Simulation summary

Within GGA-PBEsol, the iron zinc germanide Fe2Zn2Ge [P-3m1] is found to have a second-order elastic constant C13 of 42.96 GPa, a second-order elastic constant C33 of 230.4 GPa, a second-order elastic constant C44 of 31.54 GPa, a maximum atom-resolved spin moment of 1.861 Bohr magnetons, a Poisson's ratio (Voigt–Reuss–Hill average) of 0.321 and a longitudinal wave speed cL in a polycrystal of 4.907 km s⁻¹.
the Mg-Ti-Ga compound Mg2TiGa [P4/mmm] was studied in HSE06, where its second-order elastic constant C13 equals 40.52 GPa, its second-order elastic constant C33 equals 138.8 GPa, its second-order elastic constant C44 equals 67.75 GPa, its Poisson's ratio (Voigt–Reuss–Hill average) equals 0.222, its longitudinal wave speed cL in a polycrystal equals 6.094 km s⁻¹ and its transverse wave speed cT in a polycrystalline solid equals 3.641 km s⁻¹.
Within GGA-PBEsol, BeCd4S2Se3 [R3m] is found to have a second-order elastic constant C13 of 43.48 GPa, a second-order elastic constant C33 of 111.8 GPa, a second-order elastic constant C44 of 14.86 GPa, a Poisson's ratio (Voigt–Reuss–Hill average) of 0.418, a longitudinal wave speed cL in a polycrystal of 3.695 km s⁻¹ and a transverse wave speed cT in a polycrystalline solid of 1.386 km s⁻¹.
ordered Ga0.2Al0.8P [I-4] was studied in GGA-PBEsol, where its second-order elastic constant C13 equals 65.25 GPa, its second-order elastic constant C33 equals 129.2 GPa, its second-order elastic constant C44 equals 60.69 GPa, its Poisson's ratio (Voigt–Reuss–Hill average) equals 0.271, its Vickers hardness (empirical model) equals 7.084 GPa and its longitudinal wave speed cL in a polycrystal equals 7.422 km s⁻¹.
Within GGA-PBEsol, Sr2MgN6C6O6 [R-3] is found to have a second-order elastic constant C13 of 27.46 GPa, a second-order elastic constant C33 of 81.68 GPa, a second-order elastic constant C44 of 15.25 GPa, a Poisson's ratio (Voigt–Reuss–Hill average) of 0.275, a longitudinal wave speed cL in a polycrystal of 5.940 km s⁻¹ and a transverse wave speed cT in a polycrystalline solid of 3.309 km s⁻¹.
Within GGA-PBEsol, InSbO3 [R3m] is found to have a second-order elastic constant C13 of 39.47 GPa, a second-order elastic constant C33 of 93.49 GPa, a second-order elastic constant C44 of 16.46 GPa, a Poisson's ratio (Voigt–Reuss–Hill average) of 0.360, a longitudinal wave speed cL in a polycrystal of 4.307 km s⁻¹ and a transverse wave speed cT in a polycrystalline solid of 2.014 km s⁻¹.
SbRuF6 [R-3] was studied in GGA-PBEsol, where its second-order elastic constant C13 equals 18.46 GPa, its second-order elastic constant C33 equals 50.48 GPa, its second-order elastic constant C44 equals 33.79 GPa, its maximum atom-resolved spin moment equals 0.677 Bohr magnetons, its Poisson's ratio (Voigt–Reuss–Hill average) equals 0.118 and its longitudinal wave speed cL in a polycrystal equals 2.845 km s⁻¹.
Within GGA-PBEsol, the gallium aluminum antimonide GaAl6Sb7 [I-4m2] is found to have a second-order elastic constant C13 of 39.97 GPa, a second-order elastic constant C33 of 79.51 GPa, a second-order elastic constant C44 of 37.15 GPa, a Poisson's ratio (Voigt–Reuss–Hill average) of 0.268, a Vickers hardness (empirical model) of 4.434 GPa and a longitudinal wave speed cL in a polycrystal of 4.580 km s⁻¹.
Within GGA-PBEsol, BeCdZn2Te4 [R3m] is found to have a second-order elastic constant C13 of 30.08 GPa, a second-order elastic constant C33 of 98.04 GPa, a second-order elastic constant C44 of 19.20 GPa, a Poisson's ratio (Voigt–Reuss–Hill average) of 0.303, a longitudinal wave speed cL in a polycrystal of 3.725 km s⁻¹ and a transverse wave speed cT in a polycrystalline solid of 1.982 km s⁻¹.
BeHgS2 [P-4m2] was studied in GGA-PBEsol, where its second-order elastic constant C13 equals 65.04 GPa, its second-order elastic constant C33 equals 119.7 GPa, its second-order elastic constant C44 equals 40.17 GPa, its Poisson's ratio (Voigt–Reuss–Hill average) equals 0.321, its longitudinal wave speed cL in a polycrystal equals 4.450 km s⁻¹ and its transverse wave speed cT in a polycrystalline solid equals 2.287 km s⁻¹.
the Sc-Pt-Ag compound ScPtAg [I4mm] was studied in GGA-PBEsol, where its second-order elastic constant C13 equals 101.4 GPa, its second-order elastic constant C33 equals 194.8 GPa, its second-order elastic constant C44 equals 60.66 GPa, its direction-averaged Drude plasma frequency equals 4.473 eV, its intraband plasma frequency ωp (E ∥ ab) equals 4.302 eV and its intraband plasma energy for polarisation parallel to the c axis equals 4.796 eV.
HgAlSBr [P3m1] was studied in LDA, where its second-order elastic constant C13 equals 9.42 GPa, its second-order elastic constant C33 equals 35.04 GPa, its second-order elastic constant C44 equals 6.14 GPa and its Poisson's ratio (Voigt–Reuss–Hill average) equals 0.287.
the Fe-Ni compound FeNi5 [P-6m2] was studied in GGA-PBEsol, where its second-order elastic constant C13 equals 125.7 GPa, its second-order elastic constant C33 equals 410.2 GPa, its second-order elastic constant C44 equals 69.87 GPa, its maximum atom-resolved spin moment equals 2.364 Bohr magnetons, its Poisson's ratio (Voigt–Reuss–Hill average) equals 0.316 and its longitudinal wave speed cL in a polycrystal equals 6.084 km s⁻¹.
RbCs4AuP2 [R-3m] was studied in HSE03, where its second-order elastic constant C13 equals 5.17 GPa, its second-order elastic constant C33 equals 43.04 GPa, its second-order elastic constant C44 equals 3.83 GPa, its Poisson's ratio (Voigt–Reuss–Hill average) equals 0.336, its longitudinal wave speed cL in a polycrystal equals 2.275 km s⁻¹ and its transverse wave speed cT in a polycrystalline solid equals 1.130 km s⁻¹.
Within vdW-DF-C09, Tl2MgSiS4 [I-42m] is found to have a second-order elastic constant C13 of 20.20 GPa, a second-order elastic constant C33 of 104.7 GPa, a second-order elastic constant C44 of 11.54 GPa and a Poisson's ratio (Voigt–Reuss–Hill average) of 0.320.
the Co-Bi compound CoBi [P6_3/mmc] was studied in LDA, where its second-order elastic constant C13 equals 101.1 GPa, its second-order elastic constant C33 equals 222.0 GPa, its second-order elastic constant C44 equals 89.54 GPa, its Poisson's ratio (Voigt–Reuss–Hill average) equals 0.290, its longitudinal wave speed cL in a polycrystal equals 4.207 km s⁻¹ and its transverse wave speed cT in a polycrystalline solid equals 2.288 km s⁻¹.